[r²SCAN+D3(BJ)-ATM] Li2BaSrSb2(11-20) surface (P-3m1), 4.8 Å thick film: electron affinity (EA) = 2.14 eV
[MACE-MPA-0 (machine-learned potential)] Pd7GaAs2(100) surface (I4/mmm), 3.9 Å thick film: surface energy γ = 1.00 J/m^2